First-principles data

crystal  symmetry  functional  remark  E_form [eV atom⁻¹]
Mn4HgSTe4  R3m  r²SCAN  not the ground state  -0.54
Sn4PN7  R3  optB88-vdW  doubtful: it includes the strain energy of another functional's geometry  0.24
ordered RbKSe0.5S0.5  Pmn21  MACE-MPA-0 (machine-learned potential)  -  -1.05
Ti4MoIr3  I4/mmm  GGA-PBEsol  -  -0.79
Pt4Si  I4/m  HSE  -  -0.35
Zr2As2S  I4/mmm  rSCAN  -  -1.02
Ti2IrN  R-3m  r²SCAN  -  -1.35
MoInO4  Cmmm  r2SCAN+rVV10  doubtful: it includes the strain energy of another functional's geometry  -2.05